| compound | system | theory | remark | total EI cross section (70 eV) [Å²] | total EI cross section (100 eV) [Å²] | total EI cross section (200 eV) [Å²] | total EI cross section (500 eV) [Å²] | total EI cross section (1000 eV) [Å²] |
|---|---|---|---|---|---|---|---|---|
| gaseous SiMeEt | name: ethyl(methyl)silicon | binary-encounter-Bethe (BEB) theory on G0W0 levels//ωB97X-D3(BJ) | not checked against measurements | 13.4 | 12.7 | 9.65 | 5.47 | 3.27 |
| gaseous W(iPr)Cl5 | name: pentachloro(isopropyl)tungsten | binary-encounter-Bethe (BEB) theory on G0W0 levels//ωB97X-D3(BJ) | not checked against measurements | 31.5 | 30.2 | 23.3 | 13.4 | 8.05 |
| gaseous Ru(EtCp)Me(CO)2 | name: dicarbonyl(ethylcyclopentadienyl)(methyl)ruthenium | binary-encounter-Bethe (BEB) theory on G0W0 levels//ωB97X-D3(BJ) | not checked against measurements | 33.2 | 32.5 | 26.2 | 15.5 | 9.47 |
| gaseous BI2 | name: boron diiodide | binary-encounter-Bethe (BEB) theory on G0W0 levels//ωB97X-D3(BJ) | not checked against measurements | 12.7 | 11.6 | 8.36 | 4.56 | 2.68 |